ThAsS (P4/nmm)
functional: r2SCAN
field gradient Vzz at As: -21.05 10²¹ V/m²
asymmetry η of the gradient at As: 0.00
quadrupole resonance frequency of ⁷⁵As: 79.1 MHz
quadrupole coupling of ⁷⁵As: 158.3 MHz

CaAs (P-62m)
functional: r2SCAN
field gradient Vzz at As: 34.76 10²¹ V/m²
asymmetry η of the gradient at As: 0.00
quadrupole resonance frequency of ⁷⁵As: 130.7 MHz
quadrupole coupling of ⁷⁵As: 261.4 MHz